cubic BAs, platinum interstitial
functional: hybrid DFT (HSE06)
shortest Pt–B bond length, q = +1: 2.01 Å
shortest Pt–B bond length, q = 0: 2.04 Å